DFT results

1. Cd3MgS2Se2 [R3m], +1% isotropic strain within the (0001) plane: r²SCAN (remark: without LO-TO splitting) highest zone-center phonon 299 cm⁻¹
2. ZrHfBa2P4 [P2/m]: r²SCAN (remark: without LO-TO splitting) highest zone-center phonon 317 cm⁻¹
3. MgAl2Se4 [Fd-3m]: HSE06 (remark: without LO-TO splitting) highest zone-center phonon 375 cm⁻¹
4. PtRhAl2 [I4/mmm]: PBEsol (remark: without LO-TO splitting) highest zone-center phonon 340 cm⁻¹
5. HfZrSnTe6 [P3m1]: optB88-vdW (remark: without LO-TO splitting) highest zone-center phonon 203 cm⁻¹
6. CuGaGe2O6 [R3]: SevenNet-l3i5 (machine-learned potential) (remark: without LO-TO splitting) highest zone-center phonon 607 cm⁻¹
7. Ru3WTi4 [P4/mmm], fixed Ti4WCo3 cell: PBEsol (remark: without LO-TO splitting) highest zone-center phonon 414 cm⁻¹
8. Ni2LuSi2 [I4/mmm]: PBEsol (remark: without LO-TO splitting) highest zone-center phonon 438 cm⁻¹
9. In2N [R-3m]: rVV10 (remark: without LO-TO splitting) highest zone-center phonon 217 cm⁻¹
10. CsLiSe [P4/nmm]: PET-OMAD-S (machine-learned potential) (remark: without LO-TO splitting) highest zone-center phonon 338 cm⁻¹
11. CoFeLaP2 [I-4m2]: HSE06 (remark: without LO-TO splitting) highest zone-center phonon 420 cm⁻¹
12. CuCoZr4 [Cmmm]: HSE06 (remark: without LO-TO splitting) highest zone-center phonon 230 cm⁻¹